Cd3ZnO4 (space group Cmmm, no. 65) by PBEsol → volume per atom 12.3 A^3/atom
NbV4Rh (space group F-43m) by HSE06 → theoretical electronic band gap 0.00 eV
Ca2CdO3 (space group P-3m1, no. 164), on the lattice of Ca2MgO3 by MACE-MPA-0 (machine-learned potential) → G_VRH 79.35 GPa, Hill-averaged Young's modulus 207.0 GPa, C11 283.6 GPa, C12 120.8 GPa, C13 127.0 GPa, C33 268.1 GPa
Pb4STe3 (space group R-3m, no. 166), +3% biaxial strain in the (0001) plane by GFN1-xTB (tight binding) → elastic strain energy 12.31 meV/atom, mean in-plane normal stress in the tension-positive convention 2.328 GPa
monoclinic barium bismuth oxide (space group C2/m, no. 12), +3% uniaxial strain along [001], other dimensions held by HSE06 → average nearest-neighbor distance 2.270 angstrom, distance from oxygen to the closest atom in its first coordination shell 2.114 angstrom, largest O–ligand distance in the first coordination shell 2.344 angstrom
Li5NCl2 (space group Immm, no. 71) by HSE06 → theoretical E_g^dir 3.731 eV, hole conductivity effective mass (directional harmonic mean) 3.312 m0
Ca2Ti2SnO8 (space group C2/m), +3% uniaxial strain along [001] by r2SCAN (remark: doubtful) → hole conductivity effective mass (directional harmonic mean) 2.679 m0
Fe7Pt (space group I4/mmm, no. 139) by N12 → theoretical electronic band gap 0.00 eV
Pb7Se3Te4 (space group R-3m, no. 166), R-3m order with 14% unlike pairs by r2SCAN → formation enthalpy -0.58 eV atom⁻¹
HfTiZr2O2 (space group P1, no. 1), at 3 GPa by r2SCAN → electronic density of states near the Fermi level (within about 0.4 eV) 0.319 states/eV per atom
CdSnTe2 (space group P4/mmm, no. 123) by WC → electronic density of states near the Fermi level (within about 0.2 eV) 0.240 states/eV per atom, Fermi velocity averaged over the Fermi surface 6.448 10⁵ m/s
Pb2CdSSe2 (space group I4mm, no. 107), +1.6% biaxial strain in the (001) plane by LAK → theoretical electronic band gap 0.65 eV